Computed values

rhombohedral ordered BaSe$_{0.5}$S$_{0.5}$ (21$\bar{3}$4) (R$\bar{3}$m, no. 166), Ba$_{2}$SeS termination above Ba$_{2}$SeS, from the bulk band edges by r²SCAN+rVV10 → ionisation energy 4.62 eV